Calculated properties

r2SCAN+rVV10 gives orthorhombic Hf0.5Zr0.5O2 (Pbcn, nonpolar) doped with 3.12 cation% Al and 1.56 anion% H (fully relaxed, single Zr16Hf15AlO63H SQS) (remark: not checked against measurements) a smallest pseudocubic lattice constant of 4.950 Å, a middle pseudocubic lattice parameter of 5.185 Å and a longest edge of the pseudocubic cell of 5.666 Å.